Simulation summary

the reaction cyclo[C(C(C)(CH2))CCHC(CH2)CHCH]* → cyclo[C(C(C)(CH2))CCC(CH2)CHCH]* + H* on Ru(10-15) by optB88-vdW//rev-vdW-DF2 (remark: the same calculation in rev-vdW-DF2 missed its lab check) => activation barrier from the adsorbed reactant 0.51 eV
elementary step CH₂CH₂I* + * → CH₂ICH* + H* on Mo(110) by rev-vdW-DF2 (remark: this method missed its lab check; a reactant or product has no intact minimum) => activation barrier from the adsorbed reactant 0.49 eV
the reaction Si(CH3)3(N(C(CH3)(NCH3))(CH3))* → Me-amd* + Si(CH3)3* on Ir(111), Me-amd: N,N'-dimethylacetamidinate by optB88-vdW//rev-vdW-DF2 (remark: the same calculation in rev-vdW-DF2 missed its lab check) => activation barrier from the adsorbed reactant 0.80 eV, energy of the transition state relative to the gas-phase reactant -1.15 eV
the reaction Rh(CH3NC(CH3)NCH2)* → Rh* + CH3NC(CH3)NCH2* on Rh(111) by r2SCAN+rVV10//rev-vdW-DF2 (remark: the same calculation in rev-vdW-DF2 missed its lab check; the slab's lower magnetic state isn't used) => activation barrier from the adsorbed reactant 0.35 eV